DFT results

Compound	Space group	System	Functional	Result
In3Se4(110) surface	#12	7.6 Å film	PET-OMat-S (machine-learned potential)	surface energy 0.1 J m-2
hexagonal BaO3Ti	#194	Ag substituting for Ti (Ag_Ti) (site 1 of 2), 1 in 6	AM05	net spin magnetic moment per cell 1 μB; maximum site-projected spin moment 0.311 μB
Al3GaIn2Sb6	#25	Zn substituting for Al (Zn_Al) (site 1 of 2), 1 in 6	GGA-PBEsol	substitutional energy 0.5 eV
Sr3CoC3N3	P63/m	(0001) surface, 8.0 Å film	r²SCAN	CBM depth below vacuum 1.7 eV